Computed values

trigonal ordered In0.75Ga0.25N in P3m1, (0001) biaxial strain, ε = +1.5% by PET-OMat-S (machine-learned potential) → E_strained − E_unstrained 5.126 meV atom⁻¹, average of the two in-plane principal stresses (tension taken as positive) 3.596 GPa
InGa3P4 in Cm, +3.6% biaxial strain in the (100) plane, other dimensions held by GFN1-xTB (tight binding) → E_strained − E_unstrained 29.04 meV atom⁻¹, average of the two in-plane principal stresses (tension taken as positive) 5.132 GPa